crystal & symmetry & case & theory & result \\
\hline
4H-germanium & - & - & DFT-PBE & lowest optical phonon at the zone centre (negative if imaginary) 49.60 cm⁻¹ \\
indium arsenide (InAs) & - & (001) biaxial strain, ε = -1.6% & DFT-PBEsol & lowest optical phonon at the zone centre (negative if imaginary) 219.4 cm⁻¹ \\
indium monoselenide (InSe) & - & two-dimensional crystal, biaxially strained in plane by +3% & PET-MAD-S 1.6 (machine-learned potential) & lowest optical phonon at the zone centre (negative if imaginary) 33.00 cm⁻¹ \\
wurtzite GaSb & P63mc & - & DFT-PBEsol & lowest optical phonon at the zone centre (negative if imaginary) 37.86 cm⁻¹ \\
wurtzite aluminum antimonide & - & (0001) biaxial strain, ε = -1.5% & DFT-PBEsol & lowest optical phonon at the zone centre (negative if imaginary) 43.08 cm⁻¹ \\
Li$_{16}$Sb$_{2}$N$_{8}$O & No. 148 & - & SevenNet-0 (machine-learned potential) & lowest optical phonon at the zone centre (negative if imaginary) 117.1 cm⁻¹ \\
TaS2 & - & sheet, +2% biaxial strain in its plane & DFT-r2SCAN & lowest optical phonon at the zone centre (negative if imaginary) 213.3 cm⁻¹ \\
6H-CdI2 & P-3m1 & -3% biaxial strain in the (0001) plane & PBE+D3(BJ) & lowest optical phonon at the zone centre (negative if imaginary) 14.59 cm⁻¹ \\
LiPdGa$_{2}$ & No. 225 & - & DFT-PBEsol & lowest optical phonon at the zone centre (negative if imaginary) 132.4 cm⁻¹ \\
Rb2S & P63/mmc & on the lattice of K2S & DFT-PBEsol & lowest optical phonon at the zone centre (negative if imaginary) 52.28 cm⁻¹; mean electronic relative permittivity 4.087 \\
W2Mo & P-3m1 & +3% biaxial strain in the (0001) plane, other dimensions held & DFT-PBE & lowest optical phonon at the zone centre (negative if imaginary) 142.3 cm⁻¹ \\
PdSeS & No. 14 & uniaxial strain ε = -0.5% along [001] & r2SCAN+rVV10 & lowest optical phonon at the zone centre (negative if imaginary) 25.23 cm⁻¹ \\